Computed values

| formula | system | method | remark | result |
|---|---|---|---|---|
| Cu₂O(100) with 5.6 bridging OH per 100 Å² (model for the native oxide on copper) | reaction O-H* + TiCl4 → O-TiCl3* + HCl, 1.43 nm² cell, gas at 10 Pa | transition-state theory on r²SCAN+rVV10 | not checked against measurements; other bonds change too; with estimated vibrations | Arrhenius activation energy for product desorption into the gas phase at 250 °C 0.63 eV; log₁₀ of the Arrhenius prefactor for desorption of the gaseous reaction product, in s⁻¹, at 250 °C 15.6; log10 of the rate coefficient for desorption of the gaseous product in s⁻¹ at 250 °C 9.5 |
| decomposition of adsorbed CH₃C(O)CCHC(CCH)CH(C)CH₂ to adsorbed CH₂CH(C)C(CCH)CHC and adsorbed CH₃CO on the Ru(10-15) surface | - | rev-vdW-DF2 | - | C–C distance at the transition state (breaking bond) 1.86 angstrom; abs(ν_imag) at the TS, rigid slab 373 cm^-1; net Bader charge of the adsorbate at the transition state -1.99 e; ZPE correction to the forward barrier -0.05 eV |